Compound  Symmetry  Case  Theory  Remark  Result
ordered In₀.₂₅Al₀.₇₅P  P4̄3m  interstitial F, ordered alloy  DD-RSH-CAM  a lower state may be missing; this method missed its lab check  highest stable charge 1 e; lowest stable charge -1 e
HfSiO4  I41/amd  Gd on Hf's site  r2SCAN with HSE06 band edges  a further charge may be stable; this method missed its lab check  highest stable charge 0.00 e; lowest stable charge -1 e
ordered Mg₀.₁₂₅Zn₀.₈₇₅Se  F4̄3m  Gd replacing Zn, atomically ordered alloy, substitution at the 4b Wyckoff site, 4 neighbouring Se atoms, average site–Se distance 2.47 Å  r2SCAN with HSE06 band edges  this method missed its lab check  highest stable charge 1 e; lowest stable charge 0.00 e
ceria (CeO₂)  Fm3̄m  interstitial K  DD-RSH-CAM  a lower state may be missing; a further charge may be stable; this method missed its lab check  highest stable charge 1 e; lowest stable charge 0.00 e
CaF2  Fm-3m  Se on F's site  DD-RSH-CAM  a further charge may be stable; the carriers may be the host's own; a charge may not be stable; this method missed its lab check  highest stable charge 5 e
rhombohedral Bi2Te3  R-3m  Be on Bi's site  DD-RSH-CAM  this method missed its lab check  highest stable charge 0.00 e; lowest stable charge -1 e
ordered Ga₀.₅Al₀.₅Sb  P4̄m2  Pd replacing Ga, ordered alloy  DD-RSH-CAM  a lower state may be missing; a further charge may be stable  highest stable charge 0.00 e
ordered ZnSe₀.₂₅S₀.₇₅  P4̄3m  interstitial Cl, ordered alloy  hybrid DFT (HSE06)  a lower state may be missing; the guest may have taken a host atom's site; a further charge may be stable; this method missed its lab check  highest stable charge 1 e
Al₃YN₄  Cm  Pd replacing Y, ordered alloy  DD-RSH-CAM  a further charge may be stable  highest stable charge 3 e
rutile GeO₂  P4₂/mnm  Ni replacing Ge  hybrid DFT (HSE06)  this method missed its lab check  highest stable charge 0.00 e; lowest stable charge -2 e
GaAl3P4  P-43m  H on P's site, an ordered alloy  hybrid DFT (HSE06)  -  highest stable charge 2 e
ordered GeSe₀.₂₅S₀.₇₅  P1̄  interstitial Mg, ordered alloy  r2SCAN+rVV10 with HSE06 band edges  a further charge may be stable; a lower state may be missing  highest stable charge 2 e
SnZn₂O₄  P4₁22  Li replacing Zn, 4a site, CN = 6 (O), d_avg = 2.12 Å  r2SCAN with HSE06 band edges  this method missed its lab check  highest stable charge 1 e; lowest stable charge -1 e
HfZrO4  P21  Pt on Zr's site, an ordered alloy  r2SCAN with HSE06 band edges  the carriers may be the host's own; a charge may not be stable; a further charge may be stable  highest stable charge 3 e
zircon (ZrSiO₄)  -  interstitial Mn  hybrid DFT (HSE06)  a lower state may be missing; this method missed its lab check  highest stable charge 4 e
ordered Sc₀.₁₂₅Al₀.₈₇₅N  Cm  vanadium replacing Al, alloy with ordered site occupancy, 2a crystallographic site with 4 adjacent nitrogen atoms, 1.91 Å away on average  r2SCAN with HSE06 band edges  this method missed its lab check  highest stable charge 2 e